First-principles data

[r2SCAN meta-GGA] amorphous InGaZnO₄ with a low mass density of 4.75 g cm⁻³, O atom (bonded to 2 Ga; to 2 Ga and 1 Zn without the defect; 1.91 Å from the defect) at interstitial H (charge +1; as a hydroxyl; nearest metals Ga at 2.5 Å, Ga at 2.7 Å, In at 2.8 Å, Ga at 3.3 Å and Ga at 3.9 Å) (remark: not checked against measurements; a learned potential made the glass; includes a lasting rearrangement of the glass; without the cell's charged background, about 0.2 eV higher per unit of positive charge; with the core hole its sign may differ): O 1s binding energy shift in the initial-state approximation, relative to the O mean in the pristine film = -0.11 eV, initial-state O 1s core-level binding energy shift relative to the same atom in the defect-free structure = -0.34 eV
[DD-r²SCAN] monoclinic HfO2 (space group P21/c), Lu on Hf's site, net spin 2 μB at charge +1 and 1 μB at charge 0 (remark: the same atoms are lower as another defect; such values missed their lab check): vertical luminescence energy for conduction-band electron capture, initial defect charge +1 = 4.66 eV
[HSE06 hybrid DFT] tetragonal ZrO₂, Ir_{Zr}: closest iridium–oxygen distance, charge state +7 = 1.79 Å, Δr(Ir) from the lattice site, q = +7 = 0.05 Å, closest iridium–oxygen distance, charge state +6 = 1.80 Å, Δr(Ir) from the lattice site, q = +6 = 0.07 Å, closest iridium–oxygen distance, charge state +2 = 1.88 Å, Δr(Ir) from the lattice site, q = +2 = 0.43 Å
[r2SCAN meta-GGA] low quartz (SiO₂), Sn_{Si}-V_{O}, charge +2, atom: O with 3 Si at 1.77 to 1.84 Å, 1.8 Å from the defect: net Bader charge on O in the ground state = -1.65 e, change in O Bader charge relative to the perfect crystal = -0.03 e
[r²SCAN + Landauer transport] Zn-doped (101̄2)[12̄10] symmetric tilt grain boundary in hcp Ru, substituting for Ru, 5.84 solute atoms per nm² (remark: this method missed its lab check on pure metals' clean boundaries; may not be converged): solute-induced increase in specific grain boundary resistance = 0.175 fΩ m², resistance–area product (RA) = 0.719 fΩ m², mean electron reflectivity = 55.6 %, conductance per area from the Landauer formula = 0.7735 ×10¹⁵ S/m²
[r²SCAN+rVV10] bare Si(100), with buckled dimers (p(2×2)), reaction BCl3 → BCl2* + Cl* (dissociative adsorption), 1.18 nm² cell: zero-point correction to the reaction energy (from the separated reactants to the product) = 0.03 eV
[r²SCAN + T-matrix and Boltzmann transport] beta-Si₃N₄, Na_{Si}, charge -3, no free-carrier scattering, 1e20 defects/cm³, averaged over directions (remark: this method missed its lab check on dopants that give free carriers; the defect's scattering is probably a little low; this method makes the pure crystal's conductivity far too high): LTC at 300 K with the defect modelled solely by changes in interatomic force constants = 63.4 W/(m K)